First-principles data

## low-density amorphous InGaZnO₄ (5.53 g/cm³), O atom (bonded to 1 In, 1 Ga and 1 Zn; to 1 In, 1 Ga and 2 Zn without the defect; 2.80 Å from the defect) at an O vacancy (charge 0; the missing O was bonded to 2 In and 1 Ga; nearest metals In at 1.5 Å, In at 2.0 Å, Ga at 2.9 Å, Ga at 3.2 Å and In at 3.2 Å)
HSE06 on r²SCAN geometries results
remark: such values missed their lab check; a learned potential made the glass
C_Q(¹⁷O): 5.43 MHz

## amorphous mixed oxide of indium, gallium and zinc in the atomic proportions 4:1:1, Zn atom (neighbours O at 1.89, 1.99 and 2.11 Å; H at 1.66 Å; nearest metal Ga at 2.74 Å; 1.66 Å from the defect) at interstitial H (charge -1; as H on metal; nearest metals Zn at 1.7 Å, In at 2.1 Å, Ga at 2.2 Å, In at 3.2 Å and In at 3.7 Å)
LAK ΔSCF on r²SCAN geometries results
remark: not checked against measurements; a learned potential made the glass; usually not the lowest form at this charge; includes a lasting rearrangement of the glass; without the cell's charged background, about 0.2 eV higher per unit of positive charge
ΔBE(Zn 2p) relative to the Zn mean in the defect-free film: 0.08 eV

## cubic diamond (C), iron interstitial, charge -1, 1 unpaired electron, no free-carrier scattering, 1e20 defects/cm³
PBEsol (partly with r²SCAN force constants) + T-matrix and Boltzmann transport results
remark: the same calculation in r2SCAN missed its lab check on dopants that give free carriers; leaves out scattering by the defect's spin or reorientation; rough, as its spin state depends on the k-points; sensitive to a small gap between the defect's levels
average rate of phonon scattering by defects at 4 THz from bond-stiffness changes alone: 12 ns⁻¹
average rate of phonon scattering by defects at 6 THz from bond-stiffness changes alone: 250 ns⁻¹
average rate of phonon scattering by defects at 8 THz from bond-stiffness changes alone: 260 ns⁻¹
average rate of phonon scattering by defects at 12 THz from bond-stiffness changes alone: 190 ns⁻¹
average rate of phonon scattering by defects at 16 THz from bond-stiffness changes alone: 260 ns⁻¹
average rate of phonon scattering by defects at 24 THz from bond-stiffness changes alone: 200 ns⁻¹

## gas-phase ion-pair formation e⁻ + TaCl(NMe2) → TaCl⁺ + NMe2⁻ + e⁻
r²SCAN-D4//ωB97X-D3(BJ) results
remark: not checked against measurements; a ground state's spin is unsure
thermochemical threshold at 0 K: 11.21 eV

## ε-InNi
RPBE + Boltzmann transport results
remark: the same calculation in r2SCAN missed its lab check
EMFP at 295 K, ∥ a (ρλ product / phonon-limited resistivity): 10.9 nm
electron mean free path in the c direction at 295 K, as the ρλ product over the electron-phonon resistivity: 14.5 nm
current-weighted electron mean free path along the a axis at 295 K: 13.4 nm
c-axis electron mean free path at 295 K (current-weighted average): 15.7 nm

## amorphous Si₂₈B₆P₄O₇₅ (BPSG, 3 B : 2 P : 14 Si), one Cl2 molecule, at one cell's bottleneck, in a ring of 6 Si, 1 B, 1 P and 8 O atoms, centred 1.83 Å from the nearest atom of the undisturbed glass, closest contact Cl to O 2.69 Å
rev-vdW-DF2 on r²SCAN+rVV10 geometries results
remark: not checked against measurements; the glass is a bond-switching model; a lower path may be missing
permeation barrier (highest point on the lowest-barrier path through the glass, relative to the free gas): 1.36 eV
migration barrier from the lowest-energy site to the highest saddle point on the most favorable path through the glass: 1.61 eV

## bare (111) face of copper, H2O adsorbed on a full inhibitor layer of pyrrole (bound by pyrrole → C4H4N* + ½ H2; 4.0 per nm²), 1.48 nm² cell
rev-vdW-DF2//r²SCAN+rVV10 results
remark: r2SCAN+rVV10 missed its lab check on layers' densities and losses; includes a rearrangement of the surface
molecular E_ads, negative for exothermic adsorption: -0.35 eV

## ZB GaAs, sulfur-on-arsenic substitution, charge +1, no free-carrier scattering, 1e20 defects/cm³
PBEsol (partly with r²SCAN force constants) + T-matrix and Boltzmann transport results
remark: the same calculation in r2SCAN missed its lab check on dopants that give free carriers; the defect's scattering is probably a little low
average rate of phonon scattering by defects at 0.5 THz from bond-stiffness changes alone: 0.0022 ns⁻¹
average rate of phonon scattering by defects at 1 THz from bond-stiffness changes alone: 0.052 ns⁻¹
average rate of phonon scattering by defects at 1.5 THz from bond-stiffness changes alone: 0.83 ns⁻¹
average rate of phonon scattering by defects at 2 THz from bond-stiffness changes alone: 6.3 ns⁻¹
average rate of phonon scattering by defects at 3 THz from bond-stiffness changes alone: 5.2 ns⁻¹
average rate of phonon scattering by defects at 4 THz from bond-stiffness changes alone: 10 ns⁻¹

## Ti-for-Se substitution in a freestanding 1T-phase PtSe₂ monolayer
HSE results
remark: the same atoms are lower as another defect; such values missed their lab check
E(+/0) - E_VBM: -0.13 eV
E_CBM - E(+/0): 2.11 eV
CTL (+1/0) w.r.t. vacuum: -6.27 eV
E(0/−) - E_VBM: 1.31 eV
E_CBM - E(0/−): 0.67 eV
CTL (0/-1) w.r.t. vacuum: -4.83 eV

## gaseous HfCp2Me, name: bis(cyclopentadienyl)(methyl)hafnium
binary-encounter-Bethe (BEB) theory on Hartree-Fock orbitals with an ωB97M-V threshold results
remark: not checked against measurements; Hartree-Fock's electronic state may differ from DFT's
electron-impact ionization rate constant (Maxwellian EEDF, Te = 2 eV): 2.5e-15 m³/s
electron-impact ionization rate constant (Maxwellian EEDF, Te = 3 eV): 1.2e-14 m³/s
electron-impact ionization rate constant (Maxwellian EEDF, Te = 5 eV): 5.5e-14 m³/s
electron-impact ionization rate constant (Maxwellian EEDF, Te = 10 eV): 2.3e-13 m³/s

## Ru (P63/mmc), step along [-12-10] (that of faces tilted towards (0001)) on the (10-11) surface, unreconstructed, terrace ending in a close pair of planes, one layer high, from the vicinal (10-12) surface with terraces 6.0 Å wide, lowest-energy edge termination in PBEsol, whose least coordinated atom is Ru with 7 neighbours
GGA-PBEsol results
remark: the same calculation in r2SCAN+rVV10 missed its lab check; depends on the convention for the terraces' area, here their perpendicular projection
step formation energy E_step per unit cell along the step: 412 meV
step formation energy β per unit length: 153.4 meV/Å

## adsorbate-free Al (111) facet, C atom (in C2H6Si; bonded to 3 H and Si; one of 2 alike) of the adsorbed product of the step SiMe3* → SiMe2* + Me* (earlier: SiMe3(NMe2) dissociates at its bond to NMe2), coverage 0.91 per nm²
PBEsol ΔSCF on r²SCAN+rVV10 geometries results
remark: its lab check passed, but had no case like this; the product may have lower forms
carbon 1s electron binding energy below the Fermi level after calibration against a single experimental peak: 283.93 eV